Simulation summary

formula & space group & system & theory & result & observed \\
\hline
quaternary Heusler VFeCoAl & F$\bar{4}$3m & - & SevenNet-0 (machine-learned potential) & volume 11.8 Å³ per atom & - \\
Au$_2$Cu$_5$ & C2/m & (100) slab, film thickness 8.7 Å & PBEsol & surface energy 1.47 J/m² & - \\
W$_2$MoSiGe$_5$ & C2 & - & PET-MAD-S 1.6 (machine-learned potential) & shear modulus (Hill average) 121.9 GPa; Young's modulus (Hill average) 296.2 GPa; highest zone-centre vibration of the computed cell 356.0 cm⁻¹; energy of mixing from W2MoSi6 and W2MoGe6 in the C222 structure 16.53 meV/atom & - \\
rock-salt HfC & Fm$\bar{3}$m & (001) slab, film thickness 14.0 Å & PBE & work function 4.04 eV & HfC (Fm-3m): work function = 3.47 eV (298 K) \\